{"compound": "Ca4GeP", "space_group": "#123", "system": "Sc_Ca, 1/16 substitution", "method": "PBEsol", "energy of substitution [eV]": 0.54}
{"compound": "AlBCu4Ga2S8", "space_group": "#5", "method": "r2SCAN", "theoretical electronic band gap [eV]": 1.82}